Calculated properties

Within r2SCAN meta-GGA, MgIn [I41/amd] is found to have an interband ε2 (3 eV) of 5.5 and an interband ε2 (5 eV) of 1.0.

Sr2AgSn [P4/mmm] was studied in r2SCAN meta-GGA, where its states at the Fermi level equals 0.40 per eV per atom.

Within r2SCAN meta-GGA, the 99Ru Mössbauer spectrum of Nb2RuPdSn2 [I-42d] is found to have an isomer shift against Ru metal (Ru) of -0.04 mm/s, a quadrupole coupling (Ru) of 0.10 mm/s, a field gradient Vzz (Ru) of 1.26 ×10²¹ V/m² and a field gradient's asymmetry (Ru) of 0.00.

Mg2Pd3Zn2 intermetallic [No. 65] was studied in r2SCAN meta-GGA, where its nearest neighbours (Zn–Zn) equals 2.60 Å, its nearest neighbours (Pd–Zn) equals 2.62 Å and its nearest neighbours (Mg–Pd) equals 2.73 Å.